DFT results

At the HSE06 on r2SCAN geometries level, an O atom (bonded to 1 In and 2 Ga; to 1 In, 1 Ga and 1 Zn without the defect; 3.94 Å from the defect) at interstitial H (charge -1; as a hydroxyl; nearest metals Ga at 2.4 Å, Zn at 2.7 Å, In at 2.7 Å, Ga at 2.9 Å and Ga at 3.0 Å) in amorphous form of InGaZnO$_4$ (remark: such values missed their lab check; a learned potential made the glass; metals trap two of the electrons, and in HSE06 such forms are almost never as stable as charge +1; includes a lasting rearrangement of the glass) shows a ¹⁷O C_Q of 5.70 MHz.